First-principles data

| Formula | Case | Method | Remark | Result |
|---|---|---|---|---|
| GaN(10-10), with one OH on each top Ga and one H on each top N, after adsorbing 6.1 HF per nm² | reaction HF(g) → HF(surface, split or whole), 0.99 nm² cell | rev-vdW-DF2//r2SCAN+rVV10 | not checked against measurements; a rebuilt layer, which a real surface needn't reach | coverage-averaged reaction energy, 0 → this coverage -1.04 eV; average reaction energy from 4.1 per nm² to this coverage -0.90 eV |
| initially unpassivated gold (111) surface with fluorine adsorbed to an areal density of 1.1 atoms/nm² | reaction F(g) → F(surface), surface unit cell of 0.87 nm² | r2SCAN+rVV10 | this method missed its lab check | coverage-averaged reaction energy, 0 → this coverage -2.90 eV |
| initially bare Rh(111), after adsorbing 5.4 N per nm² | reaction N(g) → N(surface), 0.75 nm² cell | rev-vdW-DF2//r2SCAN+rVV10 | r2SCAN+rVV10 missed its lab check; r2SCAN+rVV10's magnetism here may be an artefact | coverage-averaged reaction energy, 0 → this coverage -5.50 eV |
| (0001) surface of α-quartz SiO<sub>2</sub> at 9.7 F nm⁻², after substitution of 2.8 O nm⁻² by 2 F apiece | reaction O(surface) + F2(g) → 2 F(surface) + 1/2 O2(g), surface unit cell of 1.44 nm² | RPBE//r2SCAN+rVV10 | not checked against measurements | coverage-averaged reaction energy, 0 → this coverage -3.70 eV |
| S-covered Ge(100) at 0.8 S atoms/nm², starting from the clean p(2×2) buckled-dimer surface | reaction H2S(g) → S(surface) + H2(g), surface unit cell of 1.28 nm² | RPA@PBEsol//r2SCAN+rVV10 | r2SCAN+rVV10 missed its lab check on metals | coverage-averaged reaction energy, 0 → this coverage -0.74 eV |
| initially clean α-Al<sub>2</sub>O<sub>3</sub>(1-102) surface after adsorption of 0.8 HBr molecules per nm² | reaction HBr(g) → HBr(surface, split or whole), surface unit cell of 1.22 nm² | r2SCAN+rVV10 | not checked against measurements | coverage-averaged reaction energy, 0 → this coverage -2.05 eV |
| bare GaAs(110) following oxygen adsorption, 13.3 × 10¹⁴ cm⁻² O added | reaction O(g) → O(surface), surface unit cell of 1.35 nm² | rev-vdW-DF2//r2SCAN+rVV10 | r2SCAN+rVV10 missed its lab check on metals; a rebuilt layer, which a real surface needn't reach | coverage-averaged reaction energy, 0 → this coverage -5.53 eV |
| initially bare tetragonal SrTiO3(001), TiO2-ended, after replacing 5.0 O per nm² by S | reaction O(surface) + H2S(g) → S(surface) + H2O(g), 1.21 nm² cell | rev-vdW-DF2//r2SCAN+rVV10 | not checked against measurements; a rebuilt layer, which a real surface needn't reach | coverage-averaged reaction energy, 0 → this coverage 0.01 eV; average reaction energy from 2.5 per nm² to this coverage 0.27 eV |
| initially unpassivated molybdenum (100) surface with bromine adsorbed to an areal density of 1.3 atoms/nm² | reaction 1/2 Br2(g) → Br(surface), surface unit cell of 0.79 nm² | r2SCAN+rVV10 | this method missed its lab check; a rebuilt layer, which a real surface needn't reach; r2SCAN+rVV10's magnetism here may be an artefact | coverage-averaged reaction energy, 0 → this coverage -3.26 eV |
| initially unpassivated copper (100) surface with fluorine adsorbed to an areal density of 1.0 atoms/nm² | reaction 1/2 F2(g) → F(surface), surface unit cell of 1.01 nm² | r2SCAN+rVV10 | this method missed its lab check | coverage-averaged reaction energy, 0 → this coverage -3.31 eV |